Calculations on La$_2$SeO$_5$ (Aem2) (at 2 GPa) with DFT (PBEsol) (remark: without LO-TO splitting) yield a top zone-centre optical mode of 798 cm-1. With MACE-MPA-0 (machine-learned potential), we obtain for Mg$_2$PbGeAs$_4$ (I$\bar{4}$) (remark: without LO-TO splitting) a top zone-centre optical mode of 294 cm-1.